Simulation summary

Within r2SCAN+rVV10, NaCu4P2 (R-3m) is found to have a spin polarisation of the current, negative for the minority spin of 0.0 %, a root-mean-square Fermi velocity of 6.96 10⁵ m/s, a lowest plasma frequency of any direction of 0.33 eV, a resistivity times mean free path of 19.4 10⁻¹⁶ Ω m², a resistivity times mean free path, along the best axis of 13.0 10⁻¹⁶ Ω m² and a highest plasma frequency of any direction of 5.28 eV.
Li5Zn4Si4 (R3m) was studied in r2SCAN+rVV10, where its spin polarisation of the current, negative for the minority spin equals 0.0 %, its root-mean-square Fermi velocity equals 7.58 10⁵ m/s, its lowest plasma frequency of any direction equals 0.88 eV, its resistivity times mean free path equals 34.1 10⁻¹⁶ Ω m², its resistivity times mean free path, along the best axis equals 23.4 10⁻¹⁶ Ω m² and its resistivity times mean free path, along the worst axis equals 367.2 10⁻¹⁶ Ω m².
CaHg5TlF (P4/nmm) was studied in r2SCAN+rVV10, where its spin polarisation of the current, negative for the minority spin equals 0.0 %, its root-mean-square Fermi velocity equals 7.41 10⁵ m/s, its lowest plasma frequency of any direction equals 0.92 eV, its resistivity times mean free path equals 18.9 10⁻¹⁶ Ω m², its resistivity times mean free path, along the best axis equals 12.9 10⁻¹⁶ Ω m² and its resistivity times mean free path, along the worst axis equals 255.9 10⁻¹⁶ Ω m².
Na2NiRuAs2 (P4/nmm) was studied in r²SCAN, where its spin polarisation of the current, negative for the minority spin equals 0.0 %, its lowest plasma frequency of any direction equals 0.35 eV, its highest plasma frequency of any direction equals 4.33 eV, its resistivity times mean free path equals 17.3 10⁻¹⁶ Ω m², its resistivity times mean free path, along the best axis equals 11.7 10⁻¹⁶ Ω m² and its resistivity times mean free path, along the worst axis equals 705.9 10⁻¹⁶ Ω m².
Within r2SCAN+rVV10, Cs2Pt2Bi2I (I4/mmm) is found to have a spin polarisation of the current, negative for the minority spin of 0.0 %, a root-mean-square Fermi velocity of 7.64 10⁵ m/s, a lowest plasma frequency of any direction of 0.57 eV, a resistivity times mean free path of 28.8 10⁻¹⁶ Ω m², a resistivity times mean free path, along the best axis of 19.4 10⁻¹⁶ Ω m² and a highest plasma frequency of any direction of 4.44 eV.
Nb2Al (P-3m1) was studied in r²SCAN, where its spin polarisation of the current, negative for the minority spin equals 0.0 %.
Hf2CS MAX phase (P63/mmc) was studied in r²SCAN, where its spin polarisation of the current, negative for the minority spin equals 0.0 %.
YRh2Si (R-3m) was studied in r2SCAN+rVV10, where its spin polarisation of the current, negative for the minority spin equals 0.0 %, its root-mean-square Fermi velocity equals 4.24 10⁵ m/s, its lowest plasma frequency of any direction equals 2.52 eV, its resistivity times mean free path equals 16.9 10⁻¹⁶ Ω m², its resistivity times mean free path, along the best axis equals 8.7 10⁻¹⁶ Ω m² and its resistivity times mean free path, along the worst axis equals 31.6 10⁻¹⁶ Ω m².
Ba6InN2 (P-6m2) was studied in r²SCAN, where its spin polarisation of the current, negative for the minority spin equals 0.0 %, its lowest plasma frequency of any direction equals 0.61 eV, its highest plasma frequency of any direction equals 1.96 eV, its resistivity times mean free path equals 50.8 10⁻¹⁶ Ω m², its resistivity times mean free path, along the best axis equals 35.9 10⁻¹⁶ Ω m² and its resistivity times mean free path, along the worst axis equals 303.6 10⁻¹⁶ Ω m².
Within r2SCAN+rVV10, Ca3Ge3H2 (Cmcm) is found to have a spin polarisation of the current, negative for the minority spin of 0.0 %, a root-mean-square Fermi velocity of 5.96 10⁵ m/s, a lowest plasma frequency of any direction of 1.00 eV, a resistivity times mean free path of 31.9 10⁻¹⁶ Ω m², a resistivity times mean free path, along the best axis of 20.7 10⁻¹⁶ Ω m² and a resistivity times mean free path, along the worst axis of 267.1 10⁻¹⁶ Ω m².
Within r2SCAN+rVV10, Nd2SbTe3 (Pccm) is found to have a spin polarisation of the current, negative for the minority spin of 0.0 %, a root-mean-square Fermi velocity of 13.12 10⁵ m/s, a lowest plasma frequency of any direction of 0.58 eV, a resistivity times mean free path of 31.9 10⁻¹⁶ Ω m², a resistivity times mean free path, along the best axis of 20.5 10⁻¹⁶ Ω m² and a highest plasma frequency of any direction of 5.92 eV.
Within r²SCAN, Sr3Ca2Ge3 (I4cm) is found to have a spin polarisation of the current, negative for the minority spin of 0.0 %, a lowest plasma frequency of any direction of 0.57 eV, a highest plasma frequency of any direction of 1.42 eV, a resistivity times mean free path of 87.6 10⁻¹⁶ Ω m², a resistivity times mean free path, along the best axis of 62.6 10⁻¹⁶ Ω m² and a resistivity times mean free path, along the worst axis of 438.6 10⁻¹⁶ Ω m².